ordered In₀.₇₅Al₀.₂₅As₀.₇₅Sb₀.₂₅ (space group Pm, #6) by PET-MAD-S 1.6 (machine-learned potential) -> E_form -0.35 eV per atom
La2NiO2 (space group I4/mmm) by hybrid DFT (HSE06) -> E_form -2.26 eV per atom
SrHfSe₃ (strontium hafnium selenide) (space group P1̄, #2) by hybrid DFT (HSE06) -> E_form -1.74 eV per atom
YCo₂Ag (space group P4/mmm, #123) by SCAN+rVV10 (remark: doubtful: it relaxed to a cell whose proportions differ from the given one's by over 8%) -> E_form 0.09 eV per atom
WCo3AlCu (space group I4/mmm) by DFT (LDA) (remark: doubtful: it includes the strain energy of another functional's geometry) -> E_form -0.16 eV per atom
ordered Cd₀.₅Mg₀.₅S₀.₅Te₀.₅ (space group Pmm2, #25) by MS0 -> E_form -0.88 eV per atom
ordered Cd₀.₅Zn₀.₅Te (space group P3m1, #156) by r2SCAN+rVV10 -> E_form -0.22 eV per atom
Cu₂InScO₄ (space group P2/m, #10) by DFT (PBEsol) -> E_form -1.79 eV per atom
Ir₂O₃ (iridium sesquioxide) (space group R3̄c, #167) by hybrid DFT (HSE06) (remark: doubtful: it includes the strain energy of another functional's geometry) -> E_form -0.44 eV per atom
Sr3Ti2PbO9 (space group P-3m1) by r2SCAN+rVV10 -> E_form -2.97 eV per atom
NbSnS2Se2 (space group P-3m1) by DFT (r2SCAN) (remark: doubtful: it includes the strain energy of another functional's geometry) -> E_form -0.72 eV per atom
ordered Ba₀.₇₅Ca₀.₂₅ (space group P4/mmm, #123) by DFT (r2SCAN) -> E_form 0.03 eV per atom
C₂CdN₂S₂ (space group P2₁/c, #14) by MACE-MPA-0+D3(BJ) (machine-learned potential) -> E_form 0.04 eV per atom [expt.: C2CdN2S2 (phase not stated): formation enthalpy = 12.43 kcal/mol, or 0.077 eV/atom (298 K)]
Ti₃SiN₂ (space group P6₃/mmc, #194) by DFT (PBEsol) -> E_form -1.56 eV per atom
ordered Ir₂PdIn₀.₅Ga₂.₅ (space group I4/mmm, #139) by SCAN (remark: doubtful: it includes the strain energy of another functional's geometry) -> E_form -0.38 eV per atom
Sr2Pd (space group I4/mcm) by hybrid DFT (HSE06) (remark: doubtful: it includes the strain energy of another functional's geometry) -> E_form -0.46 eV per atom
Ni₃PtAs₈ (space group R3̄, #148) by DFT (r2SCAN) -> E_form -0.34 eV per atom
Ta₂NbN₃ (space group P6₃/mmc, #194) by DFT (PBEsol) -> E_form -1.15 eV per atom
ordered PtAs₀.₅P₁.₅ (space group P2₁, #4) by LAK (remark: doubtful: it includes the strain energy of another functional's geometry) -> E_form -0.64 eV per atom
ordered Ti₀.₂₅Hf₀.₇₅ (space group P4/mmm, #123) by hybrid DFT (HSE06) (remark: doubtful: it includes the strain energy of another functional's geometry) -> E_form 0.29 eV per atom
LaInS₂ (space group Pmma, #51) by MACE-MPA-0 (machine-learned potential) -> E_form -1.07 eV per atom
Rb2Cd2F4BrCl (space group I4mm) by MS-PBEl -> E_form -2.00 eV per atom
ZrMo₂SiC₄ (space group P3m1, #156) by LAK -> E_form 0.06 eV per atom
Zr3Pd4As4 (space group I-42m) by hybrid DFT (HSE06) -> E_form -0.93 eV per atom